Simulation summary

With r2SCAN meta-GGA, we obtain for CoZnSn (space group Cmcm) a number of electrons in occupied 5p states per Sn atom of 3.1 and a band center ε_5p − E$_F$ of occupied Sn states of -3.78 eV.
With r2SCAN meta-GGA, we obtain for K2MgPd2O6 (space group C2/m) a ΔH$_f$ of -1.4 eV atom⁻¹.